DFT results

When Si substitutional at the Se site of freestanding single-layer InSe is calculated with HSE06 (remark: a charge is only barely stable; such values missed their lab check), the (2+/+) level relative to the valence band maximum is 0.01 eV, the (2+/+) level's depth below the conduction band minimum is 2.26 eV and the ε(+2/+1) vs. vacuum is -6.42 eV.
We ran DD-r2SCAN on a substitutional sulfur impurity neighboring nitrogen in an interstitial position in elemental silicon (spin magnetic moments of 0 and 1 μB in charge states +1 and 0, respectively) (remark: depends on the cell's size) and found that its (+/0) level relative to the valence band maximum is 1.04 eV and its (+/0) level's depth below the conduction band minimum is 0.11 eV.